{"compound": "amorphous In-Zn mixed oxide with a molar In-to-Zn ratio of 1:1", "system": "O atom (bonded to 2 In and 2 Zn; 2.86 Å from the defect) at interstitial H (charge -1; as a hydroxyl; nearest metals Zn at 2.4 Å, Zn at 2.5 Å, Zn at 2.8 Å, Zn at 2.8 Å and Zn at 2.8 Å)", "method": "HSE06 on r²SCAN geometries", "remark": "such values missed their lab check; a learned potential made the glass; it may ionize in a larger cell; metals trap two of the electrons, and in HSE06 such forms are almost never as stable as charge +1", "NQCC C_Q for ¹⁷O [MHz]": -1.26}
{"compound": "amorphous In-Ga oxide (In:Ga = 1:5)", "system": "O atom (bonded to 1 In and 2 Ga at 1.87 to 2.16 Å) (the lower in coupling of 2 such), defect-free, quenched sample 7", "method": "HSE06 on r²SCAN geometries", "remark": "such values missed their lab check; a learned potential made the glass", "NQCC C_Q for ¹⁷O [MHz]": -5.53}
{"compound": "amorphous oxide with a metal composition of In:Ga:Zn = 3:2:1", "system": "O atom (of a hydroxyl; neighbours Ga at 1.93 Å (which has 5 O), In at 2.23 Å (6 O); H at 0.987 Å; 0.99 Å from the defect) at interstitial H (charge +1; as a hydroxyl; nearest metals Ga at 2.4 Å, In at 2.6 Å, Ga at 2.7 Å, Ga at 3.1 Å and Ga at 3.2 Å)", "method": "HSE06 on r²SCAN geometries", "remark": "such values missed their lab check; a learned potential made the glass; includes a lasting rearrangement of the glass", "NQCC C_Q for ¹⁷O [MHz]": 6.32, "electric field gradient asymmetry parameter": 0.56}
{"compound": "amorphous oxide with a metal composition of In:Ga:Zn = 2:3:1", "system": "O atom (bonded to 2 In and 2 Ga at 1.93 to 2.39 Å), defect-free, quenched sample 3", "method": "r2SCAN meta-GGA", "remark": "such values missed their lab check; a learned potential made the glass", "NQCC C_Q for ¹⁷O [MHz]": 2.19, "electric field gradient asymmetry parameter": 0.58}
{"compound": "amorphous InGaZnO4 (cooled at 3 K/ps)", "system": "O atom (bonded to 2 In and 2 Ga at 1.83 to 2.39 Å), defect-free, quenched sample 6", "method": "r2SCAN meta-GGA", "remark": "such values missed their lab check; a learned potential made the glass", "NQCC C_Q for ¹⁷O [MHz]": -3.28, "electric field gradient asymmetry parameter": 0.44}
{"compound": "amorphous In-Ga mixed oxide with a molar In-to-Ga ratio of 2:1", "system": "O atom (bonded to 3 In and 1 Ga; 3.04 Å from the defect) at interstitial H (charge -1; as H on metal; nearest metals In at 1.8 Å, In at 2.0 Å, In at 3.0 Å, In at 3.4 Å and Ga at 3.5 Å)", "method": "LAK on r²SCAN geometries", "remark": "such values missed their lab check; a learned potential made the glass; usually not the lowest form at this charge; includes a lasting rearrangement of the glass; the sign means little, as η is near 1", "NQCC C_Q for ¹⁷O [MHz]": -1.36}
{"compound": "amorphous oxide with a metal composition of In:Ga:Zn = 5:1:6", "system": "O atom (bonded to 2 In and 2 Zn; 3.46 Å from the defect) at an O vacancy with one H 3.3 Å away (charge -1; as H on metal; the missing O was bonded to 2 In and 2 Zn; the metals nearest to the vacant site are In at 1.6 Å, Zn at 1.8 Å, Zn at 2.0 Å, Zn at 2.3 Å and Zn at 3.6 Å)", "method": "r2SCAN meta-GGA", "remark": "such values missed their lab check; a learned potential made the glass; it may ionize in a larger cell; metals trap two of the electrons, and in HSE06 such forms are almost never as stable as charge +1", "NQCC C_Q for ¹⁷O [MHz]": 3.66, "electric field gradient asymmetry parameter": 0.58}
{"compound": "amorphous In-Zn mixed oxide with a molar In-to-Zn ratio of 1:5", "system": "O atom (bonded to 4 Zn; 2.90 Å from the defect) at interstitial H (charge -1; as H on metal; nearest metals Zn at 1.6 Å, Zn at 1.9 Å, Zn at 2.1 Å, Zn at 3.0 Å and Zn at 3.1 Å)", "method": "r2SCAN meta-GGA", "remark": "such values missed their lab check; a learned potential made the glass; usually not the lowest form at this charge", "NQCC C_Q for ¹⁷O [MHz]": -1.87, "electric field gradient asymmetry parameter": 0.48}
{"compound": "amorphous In-Zn mixed oxide with a molar In-to-Zn ratio of 1:2", "system": "O atom (bonded to 2 In and 2 Zn; 3.27 Å from the defect) at an O vacancy (charge 0; the missing O was bonded to 4 Zn; nearest metals Zn at 1.6 Å, Zn at 1.7 Å, Zn at 1.8 Å, Zn at 2.4 Å and Zn at 3.4 Å)", "method": "r2SCAN meta-GGA", "remark": "such values missed their lab check; a learned potential made the glass", "NQCC C_Q for ¹⁷O [MHz]": 1.83, "electric field gradient asymmetry parameter": 0.77}
{"compound": "amorphous oxide with a metal composition of In:Ga:Zn = 1:4:1", "system": "O atom (bonded to 2 In and 1 Ga; 3.39 Å from the defect) at an O vacancy with one H 3.1 Å away (charge -1; as H on metal; the missing O was bonded to 3 Ga; the metals nearest to the vacant site are Ga at 1.6 Å, Ga at 2.3 Å, Ga at 2.6 Å, Ga at 3.0 Å and Zn at 3.2 Å)", "method": "LAK on r²SCAN geometries", "remark": "such values missed their lab check; a learned potential made the glass; it may ionize in a larger cell; metals trap two of the electrons, and in HSE06 such forms are almost never as stable as charge +1; includes a lasting rearrangement of the glass", "NQCC C_Q for ¹⁷O [MHz]": 5.29}
{"compound": "amorphous In-Ga mixed oxide with a molar In-to-Ga ratio of 1:2", "system": "O atom (bonded to 2 In and 1 Ga at 1.89 to 2.09 Å), defect-free, quenched sample 5", "method": "HSE06 on r²SCAN geometries", "remark": "such values missed their lab check; a learned potential made the glass", "NQCC C_Q for ¹⁷O [MHz]": 5.95}
{"compound": "amorphous Ga-Zn mixed oxide with a molar Ga-to-Zn ratio of 1:5", "system": "O atom (bonded to 4 Zn at 1.85 to 2.07 Å), defect-free, quenched sample 6", "method": "r2SCAN meta-GGA", "remark": "such values missed their lab check; a learned potential made the glass", "NQCC C_Q for ¹⁷O [MHz]": 2.40, "electric field gradient asymmetry parameter": 0.79}
{"compound": "amorphous form of Ga2O3", "system": "O atom (bonded to 4 Ga; to 3 Ga without the defect; 2.88 Å from the defect) at an O vacancy holding two H (charge +2; as one H on metal and a hydroxyl; the missing O was bonded to 3 Ga; nearest metals Ga at 1.8 Å, Ga at 1.8 Å, Ga at 2.3 Å, Ga at 2.9 Å and Ga at 3.3 Å)", "method": "HSE06 on r²SCAN geometries", "remark": "such values missed their lab check; a learned potential made the glass", "NQCC C_Q for ¹⁷O [MHz]": -3.40}
{"compound": "amorphous In-Ga mixed oxide with a molar In-to-Ga ratio of 3:1", "system": "O atom (bonded to 3 In; 3.43 Å from the defect) at interstitial H (charge +1; as a hydroxyl; nearest metals In at 2.7 Å, In at 2.7 Å, In at 2.8 Å, In at 2.9 Å and In at 3.0 Å)", "method": "LAK on r²SCAN geometries", "remark": "such values missed their lab check; a learned potential made the glass; includes a lasting rearrangement of the glass", "NQCC C_Q for ¹⁷O [MHz]": 5.63}
{"compound": "amorphous In-Zn mixed oxide with a molar In-to-Zn ratio of 2:1", "system": "O atom (bonded to 4 In; 2.60 Å from the defect) at interstitial H (charge +1; as a hydroxyl; nearest metals Zn at 2.3 Å, In at 2.6 Å, In at 2.7 Å, In at 2.7 Å and In at 2.8 Å)", "method": "LAK on r²SCAN geometries", "remark": "such values missed their lab check; a learned potential made the glass; the structure isn't a minimum in HSE06", "NQCC C_Q for ¹⁷O [MHz]": 2.89}
{"compound": "amorphous Ga-Zn mixed oxide with a molar Ga-to-Zn ratio of 1:2", "system": "O atom (bonded to 1 Ga and 2 Zn; 3.70 Å from the defect) at an O vacancy (charge +2; the missing O was bonded to 1 Ga and 3 Zn; nearest metals Ga at 2.1 Å, Zn at 2.4 Å, Zn at 2.4 Å, Zn at 2.6 Å and Zn at 3.3 Å)", "method": "HSE06 on r²SCAN geometries", "remark": "such values missed their lab check; a learned potential made the glass; includes a lasting rearrangement of the glass", "NQCC C_Q for ¹⁷O [MHz]": 5.13}